Calculated properties

thermal ALD of Ni on Ni(111) from Ni(tmeda)Cl2, then O2, then CH3OH, doses: 10 Pa for 2 s then 100 Pa for 10 s then 100 Pa for 10 s, with 5 s purges, tmeda: tetramethylethylenediamine
functional: a mean-field microkinetic model on r2SCAN+rVV10//rev-vdW-DF2 (worse than guessing on published processes)
remark: this model missed its lab check; the model has no sink for the precursor's carbon, so any that stays limits growth; the precursor may be bound too weakly, as this method favours another spin; no growth of Ni, with solid NiO favoured; that may be false, as this functional puts deposition too far uphill
net growth per cycle (GPC) of Ni at 100 °C: 0.00 atoms/nm²
net growth per cycle (GPC) of Ni at 200 °C: 0.00 atoms/nm²
net growth per cycle (GPC) of Ni at 300 °C: 0.00 atoms/nm²
net growth per cycle (GPC) of Ni at 400 °C: 0.00 atoms/nm²